Computed values

Calculations on Hf2Ge (312) (#140) with r²SCAN yield a surface energy σ of 2.1 J m-2. With QSGW, we obtain for Y2CS (R-3m) a theoretical energy gap of 0.7 eV. With r²SCAN, we obtain for ordered Cd0.5Zn0.5GeP2 (#82) a net spin moment of 0.0 μB per atom. Calculations on Cs2AsTe3 (11-1) (#14) with r²SCAN+rVV10 yield a surface energy σ of 0.2 J m-2. With r²SCAN, against HSE06's band edges, we obtain for an interstitial hydrogen atom (H_{i}) in chalcopyrite MgSnP2 a donor depth below Ec of 0.59 eV, an ionisation energy of the defect's deepest level with respect to the closer band edge of 0.59 eV, an acceptor level above the VBM of 1.51 eV and a formation energy of H_i⁺ at the VBM of 0.35 eV. With r²SCAN+rVV10, we obtain for CaLa2TiO6 (111) (#14) a VBM depth below vacuum of 5.8 eV. With r²SCAN, we obtain for the (110) surface of AgCuAl2Se4 (I-4) a surface energy σ of 0.6 J m-2. Calculations on Sc24CuZn12N12 (Amm2) (no spin) with r²SCAN yield a ΔHf of -1.2 eV per atom.